r2SCAN+rVV10 run on orthorhombic Ba₂Ge₂Te₅ (space group Pna2₁, No. 33) finished: shear modulus = 18 GPa, Young's modulus = 44 GPa
the Boltzmann equation for a metal (on r2SCAN's electron-phonon coupling, with PBEsol's spin-orbit correction) run on rhombohedral LaLuTe₂ (space group R3̄m, No. 166), spin-orbit: if heavy finished: phonon-limited resistivity at 300 K = 39.72 μΩ cm, phonon-limited resistivity at 300 K along the best direction in r2SCAN, with any correction for spin-orbit coupling = 38.52 μΩ cm, ratio of the highest to the lowest resistivity by direction in r2SCAN, with any correction for spin-orbit coupling = 1.05, mean free path of electrons at 300 K in r2SCAN, with any correction for spin-orbit coupling = 4.5 nm, Drude lifetime of the electrons at 300 K in r2SCAN, with any correction for spin-orbit coupling = 6.2 fs, resistivity at 300 K of a square wire 8 nm wide in r2SCAN, with any correction for spin-orbit coupling = 62.2 μΩ cm
r2SCAN run on tetragonal In₂AsSe (space group P4/mmm, No. 123) finished: bulk modulus = 67 GPa
r2SCAN run on hexagonal delafossite copper scandium oxide, temperature: 300 finished: lattice thermal conductivity along c at 300 K by the Boltzmann equation in r2SCAN = 29.79 W/(m K)
PBEsol run on monoclinic Mn₇CoBi₄Sb₄ (space group C2/m, No. 12) finished: phonon-limited resistivity at 300 K along the best direction = 31.73 μΩ cm, mean spin polarisation of a current that phonons alone scatter = 77 %, size of the mean spin polarisation of a current that phonons alone scatter = 77 %, largest spin polarisation along any direction of a current that phonons alone scatter = 83 %
HSE06 run on orthorhombic BeCN₂ (space group Pna2₁, No. 33) finished: net moment = 0.00 μB/atom
r2SCAN run on monoclinic MoReSi₂(101) (space group P2₁, No. 4) finished: work function = 4.93 eV
r2SCAN run on monoclinic CdSn₂TeO₈ (space group C2/c, No. 15) finished: bulk modulus = 164 GPa
r2SCAN run on GdFeO3-type BiRhO₃ finished: volume = 12.2 Å³/atom
r2SCAN+rVV10 run on trigonal Li₂Sr₄Ca₇Si₄S₁₄ (space group P3̄m1, No. 164) finished: net moment = 0.00 μB/atom
r2SCAN run on orthorhombic DyAlB₄(221) (space group Cmmm, No. 65) finished: surface energy = 2.00 J/m2
HSE06 run on kesterite Ag₂ZnSnTe₄ finished: theoretical least direct gap = 0.90 eV, density = 5.83 g/cm³, energy above competing phases = -13 meV/atom
r2SCANh run on monoclinic Na₂Zn₄W₄SiO₁₆F₆ (space group C2/m, No. 12) finished: energy of formation = -2.44 eV/atom
vdW-DF3-opt2 run on Ba3Al2Si3 (space group P-62m) finished: density = 3.87 g/cm³, energy above competing phases = 89 meV/atom, states at Fermi level = 0.38 per eV per atom
Boltzmann equation in the hybrid HSE06 run on monoclinic yttrium cyanamide (space group C2/m, No. 12) finished: share of the lattice thermal conductivity that is tunnelling between modes at 300 K by the Boltzmann equation in HSE06 = 3.42 %, ratio of the best direction's lattice thermal conductivity to the worst's at 300 K by the Boltzmann equation in HSE06 = 2.00, lattice thermal conductivity in its worst direction at 300 K by the Boltzmann equation in HSE06 = 6.24 W/(m K), mean width of the phonons, as a share of their frequency, at 300 K by the Boltzmann equation in HSE06 = 1.63 %, mean lattice thermal conductivity at 300 K by the Boltzmann equation in HSE06 = 8.67 W/(m K), mean lattice thermal conductivity in HSE06 at 300 K in grains of 20 nm = 3.7 W/(m K)
r2SCAN run on orthorhombic CaNi₂O₄ (space group Pnma, No. 62) finished: net moment = 0.29 μB/atom